Simulation summary

Br-terminated Si(100)-(2×1) (one Br per dimer atom), one impact of a neutral 50 eV Ar atom, incident at 30° from the normal, on a line that passes 1.79 Å from Br 2.1 Å above the top and 1.40 Å from Si at the top, slab at 0 K, depths below the host's highest atom, negative above it by r2SCAN molecular dynamics (remark: one trajectory, not a mean) => projectile kinetic energy Ek at time 0.8 fs 50.01 eV, projectile kinetic energy Ek at time 5 fs 49.99 eV, projectile kinetic energy Ek at time 9.2 fs 49.66 eV, projectile kinetic energy Ek at time 13.4 fs 48.16 eV, projectile kinetic energy Ek at time 17.7 fs 44.70 eV, projectile kinetic energy Ek at time 22.2 fs 42.51 eV
α-SiO2(0001) (quartz) with 9.7 geminal Si–OH per nm², one impact of a neutral 25 eV Ar atom, incident along the normal, aimed at a point 0.1 Å from the highest Si atom, on a line that passes 1.36 Å from O at the top and 1.42 Å from O 0.2 Å below the top, slab at 0 K, depths below the host's highest atom, negative above it by r2SCAN molecular dynamics (remark: the total energy wasn't well conserved; one trajectory, not a mean) => projectile kinetic energy Ek at time 1.2 fs 25.01 eV, projectile kinetic energy Ek at time 7.1 fs 24.78 eV, projectile kinetic energy Ek at time 13 fs 23.11 eV, projectile kinetic energy Ek at time 20.4 fs 14.99 eV, projectile kinetic energy Ek at time 27.6 fs 4.91 eV, projectile kinetic energy Ek at time 32.1 fs 1.44 eV
rearranged a-Si3N4 slab with NH2 and NH species, one impact of a neutral 35 eV Ar atom, incident along the normal, aimed at a point 0.1 Å from the highest Si atom, on a line that passes 0.60 Å from H 0.7 Å above the top and 0.66 Å from N at the top, slab at 0 K, at the moment of the greatest force on the projectile by r2SCAN molecular dynamics (remark: the total energy wasn't well conserved; one trajectory, not a mean; a learned potential made the glass) => E_kin of the projectile 18.69 eV
initially bare TiN(100), after adding 8.4 Cl per nm², one impact of a neutral 25 eV Ar atom, incidence along the surface normal, impact parameter 1.36 Å with respect to Cl at height 2.2 Å and 1.01 Å with respect to N at depth 0.3 Å, surface temperature 0 K, depth counted downward from the top host atom by r2SCAN molecular dynamics (remark: one trajectory, not a mean) => projectile kinetic energy Ek at time 1.2 fs 25.03 eV, projectile kinetic energy Ek at time 7.1 fs 24.95 eV, projectile kinetic energy Ek at time 13 fs 24.25 eV, projectile kinetic energy Ek at time 19.2 fs 21.24 eV, projectile kinetic energy Ek at time 25.9 fs 16.67 eV, projectile kinetic energy Ek at time 33.3 fs 15.36 eV
clean (100) surface of Si0.5Ge0.5 with a p(2×2) arrangement of buckled dimers, one impact of a neutral 5 eV H atom, θ = 0° from the surface normal, impact parameter b = 0.80 Å (Ge, top layer) and 1.81 Å (Ge, depth 1.5 Å), T_slab = 0 K, depth = 0 at the topmost host atom, negative above by r2SCAN molecular dynamics (remark: one trajectory, not a mean) => projectile kinetic energy Ek at time 10.4 fs 6.00 eV, projectile kinetic energy Ek at time 12.3 fs 5.17 eV, projectile kinetic energy Ek at time 18.4 fs 5.71 eV, projectile kinetic energy Ek at time 23.8 fs 6.04 eV, projectile kinetic energy Ek at time 31.4 fs 5.74 eV, projectile kinetic energy Ek at time 37.5 fs 4.72 eV
freestanding graphene, one impact of a neutral 15 eV Ar atom, impact along the surface normal, target point offset 0.1 Å from the center of the largest top-layer opening, initial lateral distances 1.32 and 1.36 Å to top C atoms, substrate temperature 0 K, depths referenced to the highest host atom, positive inward by r2SCAN molecular dynamics (remark: one trajectory, not a mean) => projectile kinetic energy Ek at time 1.3 fs 15.02 eV, projectile kinetic energy Ek at time 9 fs 14.59 eV, projectile kinetic energy Ek at time 16.9 fs 11.49 eV, projectile kinetic energy Ek at time 27.4 fs 2.18 eV, projectile kinetic energy Ek at time 32.5 fs 0.19 eV, projectile kinetic energy Ek at time 63.7 fs 1.48 eV
amorphous Al2O3 with no surface termination, one impact of a neutral 5 eV H atom, perpendicular impact on a slab at 0 K, lateral offsets of 0.79 Å from O lying 0.6 Å below the uppermost host atom and 0.88 Å from Al lying 1.2 Å below it, depth negative above that atom by r2SCAN molecular dynamics (remark: one trajectory, not a mean; a learned potential made the glass) => projectile kinetic energy Ek at time 12.9 fs 3.60 eV, projectile kinetic energy Ek at time 15.3 fs 3.72 eV, projectile kinetic energy Ek at time 17.7 fs 3.76 eV, projectile kinetic energy Ek at time 20 fs 3.77 eV, projectile kinetic energy Ek at time 22.3 fs 3.76 eV
clean (100)-oriented tungsten surface, one impact of a neutral 25 eV He atom, θ = 0° from the surface normal, impact parameter b = 0.90 Å (W, top layer) and 1.31 Å (W, depth 1.5 Å), T_slab = 0 K, depth = 0 at the topmost host atom, negative above by r2SCAN molecular dynamics (remark: one trajectory, not a mean) => projectile kinetic energy Ek at time 12.7 fs 16.69 eV, projectile kinetic energy Ek at time 15.1 fs 16.72 eV, projectile kinetic energy Ek at time 40.7 fs 1.54 eV, projectile kinetic energy Ek at time 47.9 fs 11.07 eV, projectile kinetic energy Ek at time 96.4 fs 4.74 eV, projectile kinetic energy Ek at time 191.6 fs 1.75 eV
clean monoclinic HfO2(-111) surface, one impact of a neutral 50 eV Kr atom, perpendicular impact on a slab at 0 K, lateral offsets of 0.80 Å from O lying 1.2 Å below the uppermost host atom and 1.59 Å from Hf lying 1.2 Å below it, depth negative above that atom by r2SCAN molecular dynamics (remark: one trajectory, not a mean) => projectile kinetic energy Ek at time 1.2 fs 50.04 eV, projectile kinetic energy Ek at time 7.3 fs 50.06 eV, projectile kinetic energy Ek at time 13.3 fs 49.86 eV, projectile kinetic energy Ek at time 19.4 fs 48.38 eV, projectile kinetic energy Ek at time 25.7 fs 41.50 eV, projectile kinetic energy Ek at time 33 fs 24.75 eV
monolayer of WSe2, one impact of a neutral 25 eV Kr atom, incident along the normal, on a line that passes 0.51 Å from Se at the top and 1.48 Å from W 1.7 Å below the top, slab at 0 K, depths below the host's highest atom, negative above it by r2SCAN molecular dynamics (remark: one trajectory, not a mean) => projectile kinetic energy Ek at time 73.6 fs 1.19 eV, projectile kinetic energy Ek at time 107 fs 2.05 eV, projectile kinetic energy Ek at time 135.2 fs 2.60 eV, projectile kinetic energy Ek at time 161.4 fs 2.73 eV, projectile kinetic energy Ek at time 187.3 fs 2.74 eV